When Hf2TlB3 (space group P-3m1, no. 164) is calculated with r²SCAN, the energy of formation is -0.74 eV per atom.
When Ba2WO2N2 (space group P21/c, no. 14) is calculated with r²SCAN, the energy of formation is -1.98 eV per atom.
We ran r2SCAN+rVV10 on antifluorite Na2Te and found that its energy of formation is -1.10 eV per atom. As measured, Na2Te (Fm-3m) has a formation enthalpy of -353 kJ/mol (cubic, 298 K).
When Cs6ZnAs2Te (space group R-3m, no. 166) is calculated with r2SCAN+rVV10, the energy of formation is -0.79 eV per atom.
When SrCuSi (space group P63/mmc, no. 194) is calculated with r2SCAN+rVV10, the energy of formation is -0.38 eV per atom.
We ran r²SCAN on NiPt2Sn6 (space group I4/mmm, no. 139) and found that its energy of formation is -0.33 eV per atom.
We ran r2SCAN0 on MgO (space group I-43m, no. 217) and found that its energy of formation is -2.28 eV per atom. Experiment gives MgO (NaCl type, Fm-3m) a formation enthalpy of -601.7 kJ/mol, or -3.118 eV/atom (298 K).
When MgSnO3 (space group Ibca, no. 73) (without spin polarization) is calculated with HSE, the energy of formation is -2.13 eV per atom.